{"formula": "CaMg₁₁Zn", "sg": "C2/m", "xc": "r²SCAN", "reflectance (λ = 450 nm) [%]": 84, "reflectance (λ = 550 nm) [%]": 84, "reflectance (λ = 633 nm) [%]": 84, "reflectance (λ = 650 nm) [%]": 84}
{"formula": "MgZn2O3", "sg": "Imm2", "xc": "r²SCAN", "V_zz at the Mg nucleus [×10²¹ V/m²]": -0.21, "EFG asymmetry (Mg)": 0.55, "abs(C_Q) for Mg [MHz]": 0.993, "highest Mg NQR frequency [MHz]": 0.283, "V_zz at the Zn nucleus [×10²¹ V/m²]": -0.24, "EFG asymmetry (Zn)": 0.22}
{"formula": "KInPu₂Cl₈", "sg": "P2/m", "xc": "r2SCAN+U", "computed energy band gap [eV]": 1.84}
{"formula": "ErCoSi", "sg": "Pnma", "xc": "r²SCAN", "g(E_F) [per eV per atom]": 0.65}
{"formula": "CuPdBr₄", "sg": "C2/m", "xc": "r2SCAN+U+rVV10", "3d-projected electron count per Cu site in the occupied bands": 9.5, "band center ε_3d − E_VBM of occupied Cu states [eV]": -3.79, "4d-projected electron count per Pd site in the occupied bands": 8.9, "band center ε_4d − E_VBM of occupied Pd states [eV]": -1.98, "4p-projected electron count per Br site in the occupied bands": 5.3, "band center ε_4p − E_VBM of occupied Br states [eV]": -2.82}
{"formula": "BaCeN₂", "sg": "P6₃/mmc", "xc": "r²SCAN", "V_zz at the Ba nucleus [×10²¹ V/m²]": -28.3, "EFG asymmetry (Ba)": 0.00, "abs(C_Q) for Ba [MHz]": 162, "highest Ba NQR frequency [MHz]": 80.8, "V_zz at the Ce nucleus [×10²¹ V/m²]": 19.3, "EFG asymmetry (Ce)": 0.00}
{"formula": "C11H9FN2O2", "sg": "P-1", "xc": "r2SCAN+rVV10", "effective mass of electrons at an angle of 16° to the crystallographic c axis [m_0]": 7.0, "effective electron mass at 25° to the [111] direction [m_0]": 14, "conduction-band effective mass at 27° from the a axis [m_0]": 37}
{"formula": "PdPt₁₄Ge", "sg": "Cmmm", "xc": "r²SCAN", "E_f [eV atom⁻¹]": -0.06}
{"formula": "Sb₃O₇", "sg": "Imma", "xc": "r²SCAN", "5s-projected electron count per Sb site in the occupied bands": 0.9, "band center ε_5s − E_F of occupied Sb states [eV]": -9.01, "5p-projected electron count per Sb site in the occupied bands": 1.1, "band center ε_5p − E_F of occupied Sb states [eV]": -6.21, "2p-projected electron count per O site in the occupied bands": 5.0, "band center ε_2p − E_F of occupied O states [eV]": -4.15}
{"formula": "Rb₂GdF₅", "sg": "Pnma", "xc": "r²SCAN", "net spin moment [Bohr magnetons per atom]": 0.88}
{"formula": "CaFeSi₃", "sg": "I4mm", "xc": "r²SCAN", "ε_2 at 0.5 eV excluding the intraband (Drude) term": 98, "ε_2 at 0.75 eV excluding the intraband (Drude) term": 63, "ε_2 at 1 eV excluding the intraband (Drude) term": 34, "ε_2 at 1.25 eV excluding the intraband (Drude) term": 32, "ε_2 at 1.5 eV excluding the intraband (Drude) term": 30, "ε_2 at 2 eV excluding the intraband (Drude) term": 19}
{"formula": "La4FeZn", "sg": "C2/c", "xc": "r²SCAN", "E_f [eV atom⁻¹]": -0.01}
{"formula": "Ba₄Cu₃Au", "sg": "Pmm2", "xc": "r²SCAN", "ε_2 at 0.5 eV excluding the intraband (Drude) term": 30, "ε_2 at 0.75 eV excluding the intraband (Drude) term": 33, "ε_2 at 1 eV excluding the intraband (Drude) term": 28, "ε_2 at 1.25 eV excluding the intraband (Drude) term": 20, "ε_2 at 1.5 eV excluding the intraband (Drude) term": 17, "ε_2 at 2 eV excluding the intraband (Drude) term": 10}
{"formula": "BaScMgPt2", "sg": "I-4m2", "xc": "r²SCAN", "wavelength at the reflectance minimum [nm]": 500, "reflectivity at the dip wavelength [%]": 32}
{"formula": "SrPdSb₂", "sg": "Cmcm", "xc": "r2SCAN+rVV10", "volume-specific absorption cross-section σ_abs/V of a small sphere in H₂O (400–700 nm) [μm²/μm³]": 22, "volume-specific absorption cross-section σ_abs/V of a small sphere in H₂O (700–1350 nm) [μm²/μm³]": 7.6}
{"formula": "Zr4Co2In5", "sg": "P2/m", "xc": "r²SCAN", "net spin moment [Bohr magnetons per atom]": 0.00}
{"formula": "VMo₂", "sg": "I4/mmm", "xc": "r²SCAN", "reflectance (λ = 450 nm) [%]": 59, "reflectance (λ = 550 nm) [%]": 59, "reflectance (λ = 633 nm) [%]": 58, "reflectance (λ = 650 nm) [%]": 59}
{"formula": "Sc2InO", "sg": "Cmcm", "xc": "r²SCAN", "wavelength at the reflectance minimum [nm]": 420, "reflectivity at the dip wavelength [%]": 44}
{"formula": "Rb₃Ag₂PdBr₉", "sg": "P-3m1", "xc": "r2SCAN+rVV10", "4p-projected electron count per Rb site in the occupied bands": 6.0, "band center ε_4p − E_F of occupied Rb states [eV]": -10.03, "4d-projected electron count per Ag site in the occupied bands": 9.7, "band center ε_4d − E_F of occupied Ag states [eV]": -3.58, "4d-projected electron count per Pd site in the occupied bands": 8.7, "band center ε_4d − E_F of occupied Pd states [eV]": -3.10}
{"formula": "Rb₂HfBr₂F₄", "sg": "I4/mmm", "xc": "r2SCAN+rVV10", "energy separation ΔE to the next valence band [eV]": 0.00}
{"formula": "Sr₃Pt₇Zn₂", "sg": "R-3m", "xc": "r²SCAN", "bulk modulus K [GPa]": 132}
{"formula": "TaNi₅Zn₄", "sg": "P4/mmm", "xc": "r²SCAN", "5d-projected electron count per Ta site in the occupied bands": 4.2, "band center ε_5d − E_F of occupied Ta states [eV]": -2.74, "3d-projected electron count per Ni site in the occupied bands": 9.0, "band center ε_3d − E_F of occupied Ni states [eV]": -1.95, "3d-projected electron count per Zn site in the occupied bands": 10, "band center ε_3d − E_F of occupied Zn states [eV]": -7.45}
{"formula": "Tl₂Ag₂PuSe₄", "sg": "C2/m", "xc": "r2SCAN+rVV10", "elastic constant C46 [GPa]": 2.3}
{"formula": "MnGeO₄", "sg": "I4₁md", "xc": "r2SCAN+U", "hole effective mass m_h* in the (001) plane [m_0]": 1.5, "hole eff. mass (c direction) [m_0]": 1.8}
{"formula": "ScInIrO6", "sg": "P-31c", "xc": "r2SCAN shifted to the HSE06 gap", "ordinary refractive index at 589 nm": 3.36, "c-axis refractive index at 589 nm": 4.19}
{"formula": "CoPd₂Cu", "sg": "R-3m", "xc": "r²SCAN", "net spin moment [Bohr magnetons per atom]": 0.62}
{"formula": "La₆FeGe₂", "sg": "P-62m", "xc": "r²SCAN", "partial DOS of La 5d states at E_F per eV and La atom": 0.75, "partial DOS of La 4f states at E_F per eV and La atom": 0.099, "partial DOS of Fe 3d states at E_F per eV and Fe atom": 0.52, "partial DOS of Ge 4s states at E_F per eV and Ge atom": 0.012, "partial DOS of Ge 4p states at E_F per eV and Ge atom": 0.16}
{"formula": "YPtB₄", "sg": "I4/mmm", "xc": "r²SCAN", "4d-projected electron count per Y site in the occupied bands": 1.8, "band center ε_4d − E_F of occupied Y states [eV]": -4.19, "5d-projected electron count per Pt site in the occupied bands": 8.6, "band center ε_5d − E_F of occupied Pt states [eV]": -4.93, "2p-projected electron count per B site in the occupied bands": 2.5, "band center ε_2p − E_F of occupied B states [eV]": -5.37}
{"formula": "Tl₄CdPu₃O₁₂", "sg": "Im-3m", "xc": "r²SCAN", "μ_0M [T]": 0.22}
{"formula": "TlAgUSe₃", "sg": "Cmcm", "xc": "r2SCAN+rVV10", "shortest Ag–Se bond length [Å]": 2.59, "shortest U–Se bond length [Å]": 2.86, "shortest Tl–Se bond length [Å]": 3.27}
{"formula": "BaSn₂F₁₁", "sg": "Cmmm", "xc": "r2SCAN shifted to the HSE06 gap", "optical absorption edge at 1 μm⁻¹ (direct transitions only) [eV]": 4.95, "computed onset energy in excess of the band gap E_g [eV]": 0.54, "optical absorption edge at 10 μm⁻¹ (direct transitions only) [eV]": 6.18, "direct absorption coefficient at 589 nm [per μm]": 0.00, "ideal solar cell efficiency for a 0.5 μm thick absorber with direct absorption only [%]": 0.0}
{"formula": "Ti₁₁Co₄Al₉", "sg": "Cmmm", "xc": "r²SCAN", "net spin moment [Bohr magnetons per atom]": 0.00}